DFT results

Calculations on the gallium aluminum arsenide GaAlAs2 in Pmc2_1 with GFN1-xTB (tight binding) yield a volume of 22.8 Å³ per atom.